a single Mo adatom on Mo(110) with 3% in-plane biaxial tension was studied in transition-state theory on RPBE with r2SCAN+rVV10's prefactor (remark: not checked against measurements), where its rate per path of hopping in the easiest direction (25 °C) equals 370 s⁻¹, its rate per path of hopping in the easiest direction (100 °C) equals 33000 s⁻¹, its rate per path of hopping in the easiest direction (250 °C) equals 5.4e+06 s⁻¹ and its rate per path of hopping in the easiest direction (400 °C) equals 9.2e+07 s⁻¹.

a single Nb adatom on two layers of pseudomorphic Nb on W(110) was studied in transition-state theory on r2SCAN+rVV10 (remark: not checked against measurements; functionals disagree on its spin; the added element's arrangement is assumed), where its rate per path of hopping in the easiest direction (25 °C) equals 3.8e+09 s⁻¹, its rate per path of hopping in the easiest direction (100 °C) equals 1.3e+10 s⁻¹ and its rate per path of hopping in the easiest direction (250 °C) equals 5.2e+10 s⁻¹.

Within transition-state theory on RPBE with r2SCAN+rVV10's prefactor, a single Ir adatom on Cu(111) with both in-plane lattice constants reduced by 1.5% (remark: not checked against measurements; only a scale, as the barrier is under 3 kT) is found to have a rate per path of hopping in the easiest direction (100 °C) of 1.2e+11 s⁻¹, a rate per path of hopping in the easiest direction (250 °C) of 2.7e+11 s⁻¹ and a rate per path of hopping in the easiest direction (400 °C) of 4.2e+11 s⁻¹.

Within transition-state theory on r2SCAN+rVV10, a single Cl adatom on the Ta(110) surface (remark: this method missed its lab check on barriers) is found to have a rate per path of hopping in the easiest direction (25 °C) of 410000 s⁻¹, a rate per path of hopping in the easiest direction (100 °C) of 8.7e+06 s⁻¹, a rate per path of hopping in the easiest direction (250 °C) of 2.8e+08 s⁻¹ and a rate per path of hopping in the easiest direction (400 °C) of 1.9e+09 s⁻¹.